According to r2SCAN+rVV10, CHF3 adsorption on GaN(0001) covered by NH2 on 0.75 and NH3 on 0.25 of the top Ga atoms (molecular adsorption, coverage 0.95 nm⁻²) (remark: the slab has an unscreened polarization field) has a shortest nonbonded distance from adsorbate H to surface H of 2.22 Å, a largest change in C-F bond length on adsorption of 0.007 Å and a largest change in C-H bond length on adsorption of 0.001 Å.